orthorhombic ordered CsK0.5Rb0.5As3 (Fmm2, #42) | PET-MAD-S 1.6 (machine-learned potential) (remark: doubtful: the cell and its end members may not have kept one structure) | energy of mixing ΔE_mix (reference states: CsRbAs3 and CsKAs3, both in space group Fmmm): 1.264 meV/atom